Calculated properties

Calculations on LaRhSn3 (space group I4mm, tetragonal) with WC yield a N(E) within ~0.2 eV of EF of 0.375 states/eV per atom. Calculations on FeNi2 (space group I4/mmm, tetragonal) with r2SCAN meta-GGA yield a volume of 10.9 Å³/atom. Calculations on an isolated sheet of Hf2ZrS2Se4 (+2.25% uniaxial strain in its plane, at right angles to a shortest lattice vector, other dimensions held) with CHGNet 0.3.0 (machine-learned potential) (remark: without LO-TO splitting) yield a highest optical phonon frequency at Γ of 249 cm-1. With r2SCAN meta-GGA, we obtain for an isolated sheet of MnFeI4 (remark: not the ground state) a magnetization M of 1.50 μB per atom.